Computed values

With DFT (r2SCAN), we obtain for CoGe2Zr6 (space group P-62m) a unscreened plasma energy of free electrons of 3.20 eV, a least unscreened plasma energy over polarisations of 2.46 eV, a lowest plasmon of 17.27 eV, a plasmonic quality −ε1/ε2 at 633 nm of 0.05, a sunlight absorbed by an opaque piece of 42 % and a daylight through a 10 nm film of 24 %. Calculations on Eu2Co12P7 (space group P-6) with DFT (r2SCAN) yield an elastic constant (C11) of 328 GPa, an elastic constant (C12) of 123 GPa, an elastic constant (C13) of 114 GPa, an elastic constant (C33) of 291 GPa and an elastic constant (C44) of 121 GPa. Calculations on the Mössbauer signal from 193Ir nuclei in Cu2GaIrSc4 (space group R-3m) with DFT (r2SCAN) yield an isomer shift against Ir metal (Ir) of 2.25 mm/s. Calculations on CrO4RbSr (space group P21/m) with r2SCAN+U yield a calculated band gap of 0.5 eV. With DFT (r2SCAN), we obtain for CoMn2Na2S6 (space group C2/m) a formation energy of -0.9 eV per atom. Calculations on tetragonal Rb2TeBr6 (space group I4/m) with r2SCAN+rVV10 yield an electron density of states mass of 1.2 m_e, an effective density of conduction states at 300 K of 3.3e+19 per cm³, a distance to the next conduction band of 0.94 eV, a hole mass of 1.7 m_e, a hole density of states mass of 4.8 m_e and an effective density of valence states at 300 K of 2.6e+20 per cm³. Calculations on FeGeMnRh (space group Pmn21) with DFT (r2SCAN) yield a volume of 13 Å³ per atom. With DFT (r2SCAN), we obtain for Mo3Nb2 (space group I4/mmm) a resistivity times mean free path along worst axis of 9.76 ×10⁻¹⁶ Ω m².